ordered NbWS₃.₅Se₀.₅ (No. 156) (uniaxial strain ∥ [1-100]: +3%, transverse dimensions constant) was studied in MS2 (remark: doubtful), where its N(E) within ~0.4 eV of E_F equals 0.351 states/eV per atom.
monoclinic Nb₆C₅ (uniaxial strain ∥ [100]: +2.4%, transverse dimensions constant) was studied in GGA-PBEsol, where its N(E) within ~0.4 eV of E_F equals 0.357 states/eV per atom.
Within LAK, Ti₃C₂Ge MAX phase is found to have a N(E) within ~0.4 eV of E_F of 0.310 states/eV per atom.
Within rev-vdW-DF2, Sn2Mo2SSe7 (P3m1) (+0.8% biaxial strain in the (11-20) plane) is found to have a N(E) within ~0.4 eV of E_F of 0.389 states/eV per atom, a strain energy per atom of 0.677 meV/atom and a direction-averaged in-plane stress σ_ip (positive for tension) of 0.619 GPa.
Within r²SCAN, Al₉NbTa₂ (No. 12) is found to have a N(E) within ~0.4 eV of E_F of 0.138 states/eV per atom.
TaVSe₄ (No. 187) (non-spin-polarized) was studied in vdW-DF-cx (remark: doubtful), where its N(E) within ~0.4 eV of E_F equals 0.734 states/eV per atom.
Within GGA-PBEsol, Bi₂ZnAlCu₁₂ (No. 187) (-1.6% strain applied along the [11-20] axis) is found to have a N(E) within ~0.4 eV of E_F of 0.316 states/eV per atom, a strain energy per atom of 0.682 meV/atom and a uniaxial stress (+ tensile, − compressive) of -1.165 GPa.
Nb₂TaN₃ (No. 156) was studied in r2SCAN+rVV10, where its N(E) within ~0.4 eV of E_F equals 0.267 states/eV per atom.